monoclinic Ta2AsPO10 [C2, no. 5] by PBE (remark: doubtful: it includes the strain energy of another functional's geometry) → energy of mixing from TaPO5 and TaAsO5 in the C2/c structure 4.946 meV/atom